Task: estimate the r2SCAN result for the (10-14) surface of Sc₂CO [R-3m] (remark: on (10−14), N next to Sc, H to C).
Answer: r2SCAN final-state (FS) energy of NH₃ split into neighbouring adsorbates -1.65 eV

Task: estimate the r2SCAN result for the (001) surface of La24OTe45I [Cm] (remark: on the OTe10I side of (001), N next to La, H to O).
Answer: r2SCAN final-state (FS) energy of NH₃ split into neighbouring adsorbates -0.64 eV

Q: What does r2SCAN give for the (10-14) surface of Sc₂NSe [R-3m] (remark: on (10−14), N next to Sc, H to N)?
A: The r2SCAN final-state (FS) energy of NH₃ split into neighbouring adsorbates is -0.81 eV.

Task: estimate the r2SCAN result for the (11-22) surface of zirconium tantalum carbide Zr₃Ta₆C₈ [P-31m] (remark: on (11−22), N next to Zr, H to C).
Answer: r2SCAN final-state (FS) energy of NH₃ split into neighbouring adsorbates -0.43 eV